Simulation summary

Calculations on a surface O atom (bonded to 2 Al, and to Al of the adsorbate; accepting an H bond from O; level with the adsorbate-free surface's top heavy atom; one of 2 alike) beside the adsorbed product of the step (O)2AlMe* + H2O → (O)2Al(OH)* + CH4 (earlier: AlMe3 monomer binds at O-H and loses Me as CH4, then the grafted group loses Me as CH4 to another O-H) on hydroxylated (0001) surface of α-Al2O3 with a bridging OH density of 15.3 nm⁻² (surface coverage 0.73 nm⁻²) with r2SCAN+rVV10 (remark: the product may have lower forms) yield a smallest bond length d(O–Al) of 1.77 Å, a longest O–Al bond length of 1.95 Å, a d(O–Al_ads) of 1.74 Å and a H···acceptor distance of the hydrogen bond accepted from O of 2.22 Å.